First-principles data

formula; system; functional; remark; d_mean(Y), bond length [Å]; d_mean(O), bond length [Å]
tetragonal (P42/nmc) HfO2 with Y on 6.25% of the cation sites and compensating vacancies on 1.56% of the O sites; clamped to the polar phase's (111) plane at -2% biaxial strain, in its own lowest orientation, one quasi-random Hf30Y2O63 cell; r2SCAN+rVV10; the tetragonal cell is distorted, and is tetragonal only on average; 2.311; 2.136